Simulation summary

crystal, space group, system, functional, remark, result
α-GaN, -, "Mn_Ga–F_i pair, charge 0, spin 3/2, about Cs symmetry, nucleus: Ga with 4 N at 1.93 to 1.94 Å, 3.26 Å from the atom with the most spin, mean of 2 alike", PBEsol on HSE06 geometries, -, ⁶⁹Ga quadrupole coupling constant 4.06 MHz; Voronoi spin population of the atom 0.011 electrons
O interstitial near the interfaces of a HfO2/SiO2/Si(110) gate stack, -, "4.0 Å into the amorphous HfO2 from interface 3, the second interface of SiO2 with HfO2, bonded to 2 Hf + 1 O at charge 0, bonded to 3 Hf at charge -2", r²SCAN, one site in one model; one charge is only metastable; the defect moves or rebonds away from this site; its depth differs with its charge; the same calculation in HSE06 missed its lab check, 0/-2 CTL with respect to the VBM of Si -1.75 eV
zinc-blende GaAs, F-43m, "S on As's site next to a vacancy of Ga, charge -1, spin 1/2, about Cs symmetry, nucleus: As with 4 Ga at 2.45 to 2.47 Å, 4.16 Å from the atom with the most spin, mean of 2 alike", HSE06, the isotropic part lacks core polarization; in a test radical the isotropic part was over 25% off the all-electron value, "isotropic hyperfine coupling to arsenic-75 8.90 MHz; b(⁷⁵As) (anisotropic hf term, A∥ = a + 2b) 9.93 MHz"
monoclinic HfO2, P21/c, "Ca on Hf's site next to N on O's site, charge 0, spin 1/2, on the O site with 3 Hf at a mean 2.08 Å, about C1 symmetry, nucleus: O with 3 Hf at 2.02 to 2.12 Å, 2.61 Å from the atom with the most spin", HSE06, -, net p-electron spin within the atom's projector augmented-wave sphere 0.011 electrons
alpha-Al2O3, R-3c, "Ge_Al–Ge_Al pair, charge state 0", r²SCAN, -, mean QTAIM charge q(O) of 3 atoms 1.6 Å from the centre of the defect -1.52 e; mean QTAIM charge q(O) of 3 atoms 2.8 Å from the centre of the defect -1.60 e; mean QTAIM charge q(Al) of 2 atoms 2.8 Å from the centre of the defect 2.52 e; mean QTAIM charge q(O) of 3 atoms 2.9 Å from the centre of the defect -1.55 e; mean QTAIM charge q(Al) of 3 atoms 3.0 Å from the centre of the defect 2.52 e; mean QTAIM charge q(O) of 2 atoms 4.6 Å from the centre of the defect -1.68 e
amorphous In-Ga-Zn oxide (In:Ga:Zn = 2:1:2), -, "O atom (neighbours Ga at 1.91 Å (which has 5 O), Zn at 1.97 Å (4 O), Zn at 2.01 Å (5 O), Zn at 2.06 Å (4 O)), defect-free, quenched sample 5, 1 eV broadening, energy scale calibrated to ZnO's measured peak", r2SCAN with a full core hole, not checked against measurements; a learned potential made the glass, "O K-edge XAS peak cross-section (1st of 3 peaks) 1.11 Mb; O K-edge XANES peak height (absolute cross section, 2nd of 3 peaks) 0.71 Mb; O K-edge absorption cross section at the 3rd of 3 peaks 0.53 Mb"
BiSbTe3, P2/m, "Cd on Sb's site, an ordered alloy", DD-RSH-CAM, this method missed its lab check, highest stable charge state 0.00 e; lowest thermodynamically stable charge state -1 e
amorphous phase of InGaZnO4 (270 K/ps quench), -, "O atom (of a hydroxyl; neighbours Zn at 2.04 Å (which has 5 O), In at 2.22 Å (6 O); H at 0.972 Å; 0.97 Å from the defect) at interstitial H (charge +1; as a hydroxyl; nearest metals Zn at 2.5 Å, Ga at 2.6 Å, In at 2.6 Å, Zn at 2.9 Å and In at 3.1 Å), 1 eV broadening, energies calibrated against the measured ZnO peak", r2SCAN with half a core hole, such values missed their lab check; a learned potential made the glass, "O K-edge onset energy (σ = 0.25 Mb) 533.07 eV; intensity-weighted mean energy of the O K-edge absorption (528–548 eV) 539.69 eV; position of the 1st of 3 absorption peaks at the O K edge 535.9 eV; position of the 2nd of 3 oxygen K-edge absorption peaks 538.3 eV; E_peak (O K-edge absorption, peak 3 of 3) 546.0 eV"
amorphous HfO2 on amorphous In2O3, -, O atom (bonded to 1 H at 0.97 Å and 3 In at 2.11 to 2.35 Å; bonded to the added H; 2.3 Å into the amorphous In2O3 from the interface) at an O vacancy with added NH (charge +5; spin moment 1 μB; 1.3 Å into the amorphous In2O3 from the interface) in a stack, PBEsol ΔSCF on HSE06 geometries, atoms' shifts narrowly missed their lab check; one small model of the interface; includes a wider rearrangement of the stack; atoms move off their sites; the passivant doesn't stay bonded at the defect, initial-state contribution to the O 1s core-level shift relative to the mean line position inside defect-free amorphous In2O3 1.37 eV; core-hole screening part of the oxygen 1s XPS peak shift from the mean position inside the defect-free amorphous In2O3 layer 0.83 eV
the reaction SiH2I2* → SiH2I* + I* on Si-terminated MnP-type RhSi(011) (axes b < a < c) precovered with 12.6 Si per nm², -, 1.58 nm² cell, optB88-vdW//rev-vdW-DF2, the same calculation in rev-vdW-DF2 missed its lab check on clean surfaces' barriers; the search may have missed a lower arrangement of the layer, energy barrier for the surface reaction from the adsorbed initial state 0.30 eV; reverse barrier referenced to the products adsorbed separately 1.27 eV; transition-state energy relative to the gas-phase reactant -0.45 eV
"Si(111), with one OH on each top Si atom", -, "ordered monolayer of the silanetriol C18H40O3Si (O-H* + R-Si(OH)3 → O-Si(OH)2R* + H2O, R = octadecyl)", optB88-vdW on rev-vdW-DF2 geometries, "not checked against measurements; the silanes aren't cross-linked; a small difference, which magnifies errors", differential reaction energy per molecule from 3.13 to 3.91 molecules/nm² (negative = favorable) -2.2 eV
amorphous In-Ga-O with In:Ga = 1:5, -, "Ga atom (bonded to 5 O; 3.92 Å from the defect) at an O vacancy (charge 0; the missing O was bonded to 1 In and 2 Ga; nearest metals In at 1.4 Å, Ga at 1.5 Å, Ga at 2.5 Å, In at 3.4 Å and Ga at 3.6 Å)", r²SCAN, not checked against measurements; a learned potential made the glass; with the core hole its sign may differ, "initial-state contribution to the Ga 1s binding energy shift from the average over Ga atoms in the defect-free film 0.35 eV; Ga 1s binding energy shift in the initial-state approximation, relative to the same atom without the defect -0.13 eV"
wurtzite ZnO, P63mc, "Re_Zn, charge +3, spin 1, about C3v symmetry, nucleus: Zn with 4 O at 1.95 to 2.09 Å, 3.46 Å from the atom with the most spin, mean of 3 alike", DD-PBE0 on HSE06 geometries, the isotropic part lacks core polarization, isotropic part of the zinc-67 hyperfine coupling 4.47 MHz; ⁶⁷Zn dipolar hyperfine coupling T (A∥ = a_iso + 2T) 0.40 MHz
one additional Cl atom incorporated in an amorphous Ti35Si22N43 matrix, -, "averaged over supercells, no ZPE correction", RPBE on rescaled r2SCAN geometries, "not checked against measurements; a site's energy may be too low, if the glass itself settled; a most stable site has a host atom moved to another place, and a lower one may have been missed; the glass itself settled at a site, which makes this unsure; a learned potential made the glass", energy change per atom on dissolving from Cl2 gas into the most stable site -1.11 eV
amorphous phase of In-Ga-Zn-O with 1:4:1 cation stoichiometry, -, "Ga atom (bonded to 5 O; 3.74 Å from the defect) at an O vacancy (charge 0; the missing O was bonded to 1 In, 1 Ga and 1 Zn; nearest metals Ga at 1.5 Å, In at 1.6 Å, Zn at 2.2 Å, Ga at 3.3 Å and Ga at 3.6 Å)", r²SCAN, such values missed their lab check; a learned potential made the glass, C_Q (e²qQ/h) of ⁷¹Ga -9.5 MHz; asymmetry parameter of the nuclear quadrupole interaction 0.37
Mo(110)/wz-Al0.67Sc0.33N(0001)/Mo(110) heterostructure under short-circuit conditions, -, "8 cation planes thick, ordered alloy with zigzag chains of the rarer cation, bcc Mo strained to fit the film, abrupt single-domain model, with Al in place of all the outermost cations at its top interface, polarized away from the top interface, planes counted from the interface that the polarization points away from", r2SCAN+rVV10, not checked against measurements, g(E_F) for cation layer 7 0.011 per eV per cation; g(E_F) for cation layer 8 0.052 per eV per cation
amorphous phase of In-Ga-Zn-O with 2:1:3 cation stoichiometry, -, "O atom (bonded to 3 In and 1 Zn at 2.00 to 2.59 Å), melt-quench model no. 6, without defects", r²SCAN, "such values missed their lab check; a learned potential made the glass; the sign means little, as η is near 1", oxygen-17 quadrupolar coupling C_Q 2.98 MHz; asymmetry parameter of the nuclear quadrupole interaction 1
C vacancy near the interface of nitrided SiO2 on the polar faces of 4H-SiC, -, "0.8 Å into the 4H-SiC from interface 2, the C face, (000-1), of 4H-SiC against nitrided SiO2, at a site bonded to 1 O + 3 Si", HSE06, one site in one model; one charge is only metastable; this method missed its lab check, (-1/-2) charge transition level above the a-SiO2 VBM 5.70 eV; trap level (-1/-2) below E_C of a-SiO2 1.77 eV
Si at the Σ9 symmetric tilt GB in fcc Cu with boundary plane (114) and tilt axis [1-10], -, 0.92 solute atoms/nm², RPBE, the same calculation in r2SCAN missed its lab check; a lower structure may exist, "impurity segregation energy at its preferred segregation site, relative to its preferred site in bulk copper (negative if bound) -0.09 eV"
Mg solute at the Σ19(331)[1-10] STGB in fcc Al, -, 1.15 solute atoms/nm², r²SCAN, this method missed its lab check, "impurity segregation energy at its preferred segregation site, relative to its preferred site in bulk aluminum (negative if bound) -0.26 eV"
wurtzite AlN, P63mc, "Zr on Al's site next to a vacancy of N, charge 0, spin 1, about Cs symmetry, nucleus: Zr with 4 N at 2.10 to 2.86 Å, part of the defect and with the most spin", PBEsol on HSE06 geometries, "hardly checked against measurements for such a metal; much of the isotropic part may be the PAW potential's error; the isotropic part is numerically unsure by about 3 MHz; the orbital term is left out, and may be large; the isotropic part lacks core polarization", ⁹¹Zr Fermi contact term A_iso 14.6 MHz
monoclinic Ga2O3, -, "C_O–Ca_Ga pair, charge 0, spin 1/2, on the O site with 3 Ga at a mean 1.91 Å and the Ga site with 6 O at a mean 2.00 Å, about C1 symmetry, nucleus: O with 3 Ga at 1.84 to 1.91 Å, 2.93 Å from the atom with the most spin", r2SCAN on HSE06 geometries, in a test radical the isotropic part was over 25% off the all-electron value, isotropic hyperfine interaction with the oxygen-17 nucleus -21.5 MHz; ¹⁷O anisotropic hfi parameter (A∥ − a)/2 -4.67 MHz
"a 2-atom Ru cluster on W(110), with half a layer of O in threefold hollows (2×1)", -, "lowest form found, including any reaction with the surface", RPBE, "the same calculation in r2SCAN+rVV10 missed its lab check; may include a change of the surface itself; it reacts with the surface, and a lower structure may well be missing", E_b = [n E_adatom/slab − E_cluster/slab − (n − 1) E_slab]/n 0.00 eV; E_form per atom (vs. bulk metal) 1.01 eV
H2F3⁻ attack on a Si(OH)2F-OSi(OH)3 cluster representing SiO2 with Si–O bond rupture in aqueous medium, -, "associative alternative to the lowest reaction path identified, at 1 M etchant with 3 more explicit waters", PBE0-D3(BJ)/SMD//B3LYP-D4, this method missed its lab check, "overall free-energy barrier ΔG‡ (25 °C, largest climb from the reactants or any earlier minimum) 41.0 kJ/mol"
"hydroxylated α-cristobalite SiO2(101) (single silanols, 4.9 OH/nm²)", -, "reaction Zn-O-H* + SiH(NMe2)3 → Zn-O-SiH(NMe2)2* + HNMe2 (next cycle's ligand exchange; following O-H* + ZnMe2 → O-ZnMe* + CH4 and then O-ZnMe* + H2O → O-Zn(OH)* + CH4; the grafted Zn is bonded to one O and one OH of the surface), calculated in a cell of 1.63 square nanometers", rev-vdW-DF2//r2SCAN+rVV10, r2SCAN+rVV10 missed its lab check on barriers; a higher saddle may lie on the way; the barrier may be largely the molecule's release from another site; the by-product is still bonded; the reference surface relaxed to a lower form, reverse barrier from the adsorbed products 0.04 eV
gaseous OsCp2, -, name: bis(cyclopentadienyl)osmium, binary-encounter-Bethe (BEB) theory on G0W0 levels//ωB97X-D3(BJ), not checked against measurements, ionization rate constant K_iz for Maxwellian electrons at T_e = 2 eV 2.8e-15 m³/s; ionization rate constant K_iz for Maxwellian electrons at T_e = 3 eV 1.5e-14 m³/s; ionization rate constant K_iz for Maxwellian electrons at T_e = 5 eV 6.8e-14 m³/s; ionization rate constant K_iz for Maxwellian electrons at T_e = 10 eV 2.8e-13 m³/s
amorphous In-Zn-O with In:Zn = 5:1, -, "In atom (bonded to 6 O; 2.60 Å from the defect) at interstitial H (charge -1; as a hydroxyl; nearest metals Zn at 2.6 Å, In at 2.6 Å, In at 2.7 Å, In at 2.8 Å and In at 2.8 Å)", HSE06 on r2SCAN geometries, "such values missed their lab check, which had only other elements; a learned potential made the glass; it may ionize in a larger cell; metals trap two of the electrons, and in HSE06 such forms are almost never as stable as charge +1; includes a lasting rearrangement of the glass", ¹¹⁵In NQCC (C_Q) 179 MHz
"(Ba, W) co-doped monoclinic Hf0.5Zr0.5O2 (P21/c) with 3.12% Ba and 3.12% W on the cation sites", -, "zero stress, one Hf15Zr15BaWO64 special quasirandom structure (SQS)", r2SCAN+rVV10, not checked against measurements, mean optical dielectric constant 4.84
CHNHC* dissociation to CHNC* + H* on the CoSi2(110) surface exposing both Co and Si, -, -, rev-vdW-DF2, this method missed its lab check, energy barrier for the surface reaction from the adsorbed initial state 0.66 eV
Ge-Ge bond-breaking attack of HF2⁻(aq) on the Ge(GeH3)(OH)F-GeH3 cluster model of germanium, -, "associative attack at 1 molar etchant, with 3 more water molecules included explicitly", r2SCAN-D4/SMD//B3LYP-D4, this method missed its lab check; the change with temperature is unreliable; ωB97M-V's barriers for Ge and SiGe are far above those from measured etch rates, log10(k_Eyring/s⁻¹) per bond at 80 °C with 1 mol/L etchant -6.0
protolytic elimination of HCl from W(CH3O)3Cl2 + CH3OH to form W(CH3O)4Cl in the gas phase, -, -, ωB97M-V//ωB97X-D3(BJ), this method missed its lab check on transition metals' reaction enthalpies; strong spin-orbit coupling is left out, reaction enthalpy ΔH_r (298 K) 15.0 kJ/mol; reaction Gibbs energy Δ_rG at 100 °C and 1 bar 22.7 kJ/mol; reaction Gibbs energy Δ_rG at 200 °C and 1 bar 25.2 kJ/mol; reaction Gibbs energy Δ_rG at 300 °C and 1 bar 27.6 kJ/mol; reaction Gibbs energy Δ_rG at 400 °C and 1 bar 30.1 kJ/mol
tetragonal Mo2N, I41/amd, Ge_i, r²SCAN, -, q_Bader(Ge) -0.59 e; atomic magnetic moment of germanium 0 μ_B; relaxation volume 18.8 Å³; closest Ge-Mo contact 2.32 Å; closest Ge-N contact 2.89 Å